First-principles data

Crystal; Case; Method; Nonlocal dispersion term of the adsorption energy [eV]
Zn(C2H5)2 on bare Re(0001); coverage 0.95 per nm², reacted: split into ZnC2H5 (on Re) and C2H5 (on Re), 1 Zn-C bond opened; r²SCAN+rVV10; -0.68
XeF₂ adsorbed on the clean Al(111) surface; coverage 0.91 per nm², reacted: split into Xe (unbound) and 2 × F (on Al), 2 Xe-F bonds opened; r²SCAN+rVV10; -0.13